DFT results

Formula, Symmetry, Theory, Average Bader charge of Ra [e], Average Bader charge of In [e], Average Bader charge of U [e], Average Bader charge of O [e]
Ra3In2UO9, P-3m1, DFT-r2SCAN, 1.62, 1.95, 2.91, -1.30